At the GGA-PBE level, a trigonal ordered InP0.5As0.5(11-20) slab [P3m1, No. 156] (8.6 Å film) shows a surface energy per unit area of 0.43 J/m².
According to GGA-PBE, an orthorhombic potassium sodium gold oxide KNa2AuO2(001) slab [Pnnm, No. 58] (5.9 Å film) has a surface energy per unit area of 0.62 J/m².
According to AM05, a tetragonal Ti-V-Mn-Fe compound TiVMnFe(110) slab [P4mm, No. 99] (6.1 Å film) (remark: doubtful: it includes the strain energy of another functional's geometry) has a surface energy per unit area of 3.28 J/m².
At the DFT-LDA level, an orthorhombic Zn3S2Se(100) slab [Imm2, No. 44] (5.7 Å film) shows a surface energy per unit area of 0.64 J/m².
At the MACE-MPA-0 (machine-learned potential) level, a h-BN-type MgO(10-10) slab (15.2 Å film) shows a surface energy per unit area of 1.02 J/m². In the lab, MgO (Fm-3m) shows a surface energy of 1.2 J/m² (single crystal, solid-vapour).
At the r²SCAN level, the (100) surface of HfSnO4 [Cmmm] (10.2 Å film) shows a surface energy per unit area of 1.28 J/m².
According to GGA-PBEsol, the (100) surface of MnP-type NiSi [Pnma] (5.2 Å film) (remark: doubtful: it includes the strain energy of another functional's geometry) has a surface energy per unit area of 2.41 J/m².
At the PET-MAD-S 1.6 (machine-learned potential) level, an α-cristobalite-like CO2(100) slab (6.0 Å film) shows a surface energy per unit area of 0.17 J/m².
According to PET-MAD-S 1.6 (machine-learned potential), the (10-10) surface of TaN [P-62m] (7.5 Å film) has a surface energy per unit area of 2.86 J/m².
At the GGA-PBE level, the (110) surface of NaCr2S4 [P2/m] (11.9 Å film) shows a surface energy per unit area of 0.35 J/m².
At the GGA-PBE level, a rock salt NaCl(110) slab (18.1 Å film) shows a surface energy per unit area of 0.32 J/m². In the lab, NaCl (Fm-3m) shows a surface energy of 0.3 J/m² (in air, splitting).
At the r²SCAN+rVV10 level, a rhombohedral NaYAsBr(11-20) slab [R3m, No. 160] (4.1 Å film) (remark: doubtful: it includes the strain energy of another functional's geometry) shows a surface energy per unit area of 0.74 J/m².
According to r²SCAN, the (001) surface of In [I4/mmm] (11.2 Å film) has a surface energy per unit area of 0.40 J/m². When In (I4/mmm) is measured, the mean surface energy is 0.63 J/m² (generally measured just below the melting point).
At the r²SCAN level, a tetragonal Zn2SO(110) slab [P4/mmm, No. 123] (9.5 Å film) (remark: doubtful: it includes the strain energy of another functional's geometry) shows a surface energy per unit area of -0.11 J/m².
According to GGA-PBE, a rhombohedral In4NP2As(11-20) slab [R3m, No. 160] (4.1 Å film) has a surface energy per unit area of 0.32 J/m².
According to r²SCAN, a monoclinic ordered W0.5Mo0.5GeSi(110) slab [C2/m, No. 12] (6.0 Å film) (remark: doubtful: it includes the strain energy of another functional's geometry) has a surface energy per unit area of 1.97 J/m².
At the PET-MAD-S 1.6 (machine-learned potential) level, a MnP-type PdGe(010) slab (3.5 Å film) shows a surface energy per unit area of 0.92 J/m².
According to GGA-PBEsol, the (110) surface of LuScP2 [P4/mmm] (5.4 Å film) (remark: doubtful: it includes the strain energy of another functional's geometry) has a surface energy per unit area of 0.90 J/m².
At the GGA-PBE level, the (110) surface of RuNiAl2 [P4/mmm] (8.4 Å film) (remark: doubtful: it includes the strain energy of another functional's geometry) shows a surface energy per unit area of 1.89 J/m².
According to PW91, the (100) surface of SnSb [P4/mmm] (18.6 Å film) (remark: doubtful: it includes the strain energy of another functional's geometry) has a surface energy per unit area of 0.40 J/m².
According to PBE+U, a rhombohedral copper chromium sulfide CuCrS2(11-20) slab [R3m, No. 160] (6.9 Å film) (remark: doubtful: it includes the strain energy of another functional's geometry) has a surface energy per unit area of 0.78 J/m².
According to DFT-LDA, a face-centered cubic Ni(111) slab (9.9 Å film) has a surface energy per unit area of 2.49 J/m². In the lab, Ni (Fm-3m) shows a mean surface energy of 2.28 J/m² (solid-vapor surface).
According to GGA-PBEsol, a tetragonal hafnium tantalum carbide HfTa2C3(110) slab [I4/mmm, No. 139] (6.7 Å film) has a surface energy per unit area of 1.76 J/m².
At the MACE-MPA-0 (machine-learned potential) level, the (100) surface of RuAsP [Pmn21] (5.8 Å film) shows a surface energy per unit area of 1.36 J/m².
According to GGA-PBE, an orthorhombic gallium aluminum antimonide GaAl2Sb3(010) slab [Imm2, No. 44] (6.6 Å film) has a surface energy per unit area of 0.59 J/m².
At the PBE+D3(BJ) level, the (110) surface of MgCdSe2 [I-42d] (8.5 Å film) (remark: doubtful: it includes the strain energy of another functional's geometry) shows a surface energy per unit area of 0.58 J/m².
According to rSCAN, a rutile SnO2(100) slab [P4_2/mnm, No. 136] (11.9 Å film) (remark: doubtful: it includes the strain energy of another functional's geometry) has a surface energy per unit area of 1.53 J/m².
According to GGA-PBEsol, the (110) surface of Cd2ZnTe3 [Cmc21] (4.4 Å film) has a surface energy per unit area of 0.23 J/m².
According to GGA-PBE, a monoclinic tantalum niobium oxide TaNbO5(010) slab [P2_1/m, No. 11] (9.6 Å film) (remark: doubtful: it includes the strain energy of another functional's geometry) has a surface energy per unit area of 0.68 J/m².
According to GGA-PBEsol, the (10-10) surface of ThNiIn [P-62m] (6.3 Å film) has a surface energy per unit area of 1.61 J/m².
At the GGA-PBEsol level, the (001) surface of Ni2AuSn [Cmcm] (8.6 Å film) shows a surface energy per unit area of 1.27 J/m².
At the DFT-LDA level, a rhombohedral TlBiSeTe(11-20) slab [R3m, No. 160] (4.3 Å film) shows a surface energy per unit area of 0.36 J/m².